Si, B–Co complex (B$_\text{Si}$–Co$_\text{i}$), charge 0, spin 1, about C3v symmetry, nucleus: Co with 1 B at 2.17 Å and 9 Si at 2.44 to 2.79 Å, part of the defect and with the most spin | r²SCAN on HSE06 geometries (remark: transition-metal guests' couplings missed their lab check; the orbital term is left out, and may be large; in a test radical the isotropic part was over 25% off the all-electron value) | isotropic hyperfine coupling constant of ⁵⁹Co: -97.8 MHz | b(⁵⁹Co) (defined by A$_∥$ = a + 2b): 4.38 MHz
GaN, interstitial Co (Co$_\text{i}$), charge +2, spin 3/2, about C3v symmetry, nucleus: Co with 3 N at 2.04 Å and 6 Ga at 2.32 to 2.58 Å, part of the defect and with the most spin | r²SCAN on HSE06 geometries (remark: transition-metal guests' couplings missed their lab check; the orbital term is left out, and may be large; in a test radical the isotropic part was over 25% off the all-electron value) | isotropic hyperfine coupling constant of ⁵⁹Co: -107 MHz | b(⁵⁹Co) (defined by A$_∥$ = a + 2b): 14.2 MHz
monoclinic HfO$_2$ [P2$_1$/c, monoclinic], interstitial Co (Co$_\text{i}$), charge +3, spin 1, about Ci symmetry, nucleus: Co with 4 O at 1.82 to 1.84 Å and 2 Hf at 2.59 Å, part of the defect and with the most spin | HSE06 (remark: transition-metal guests' couplings missed their lab check; the orbital term is left out, and may be large) | isotropic hyperfine coupling constant of ⁵⁹Co: 80.3 MHz | b(⁵⁹Co) (defined by A$_∥$ = a + 2b): -32.0 MHz